DFT results

[DFT-r2SCAN] Y₂₃Ir₂₀ in P1̄, No. 2: volume = 21.2 Å³ per atom
[DFT-r2SCAN] Li2Hf6Os5Cu2Sb6 in C2, (10-2) surface: surface energy = 1.55 J/m²
[DFT-r2SCAN] Ca₅AlSiSb in Ima2, No. 46: formation energy = -0.66 eV per atom
[r2SCAN+rVV10] Pd3Cu2Au4Sn in Pmmm, (100) surface: surface energy = 1.63 J/m²